DFT results

Within OFR2, Cr substituting for V in VPt9Pd2 [P4/mmm] (1 in 4) is found to have a density of states N(E) averaged over approximately E_F ± 0.4 eV of 1.281 states/eV per atom, a spin polarization around the Fermi energy of 10.83 % and a maximum spin magnetic moment on a single atom of 2.958 Bohr magnetons.